Calculated properties

According to r²SCAN+D3(BJ), tetradymite-type Bi<sub>2</sub>Se<sub>2</sub>Te (+2.4% uniaxial deformation along [0001]) has a median energy of optical transitions of 2.566 eV, an energy relative to the unstrained structure of 1.343 meV/atom and a longitudinal stress in uniaxial tension (+) or compression (−) of 0.592 GPa.
According to HSE, Pb<sub>4</sub>SSe<sub>2</sub>Te (space group Cccm) has a median energy of optical transitions of 2.928 eV.
According to r²SCAN, CuAu-ordered copper indium sulfide (space group P-4m2) (-1% uniaxial deformation along [110]) has a median energy of optical transitions of 4.566 eV, an energy relative to the unstrained structure of 0.315 meV/atom and a longitudinal stress in uniaxial tension (+) or compression (−) of -0.442 GPa.
At the GGA-PBEsol level, MgPb<sub>3</sub>Se<sub>2</sub>Te<sub>2</sub> (space group Cmmm) shows a median energy of optical transitions of 2.493 eV.
According to r²SCAN+D3(BJ), ZrSe3 (space group P21/m) (+1% biaxial strain in the (001) plane) has a median energy of optical transitions of 4.307 eV, an energy relative to the unstrained structure of 1.762 meV/atom and an average of the two in-plane principal stresses (tension taken as positive) of 1.218 GPa.
At the GGA-PBEsol level, ε-Bi2O3 (space group Pccn) (+1% uniaxial strain along [100]) shows a median energy of optical transitions of 5.662 eV, an energy relative to the unstrained structure of 0.027 meV/atom and a longitudinal stress in uniaxial tension (+) or compression (−) of 0.201 GPa.
According to rev-vdW-DF2, HgSnSeTe (space group P6<sub>3</sub>mc) has a median energy of optical transitions of 2.600 eV.
At the GGA-PBEsol level, LaLuAl<sub>2</sub>O<sub>6</sub> (space group P-3m1) shows a median energy of optical transitions of 9.601 eV.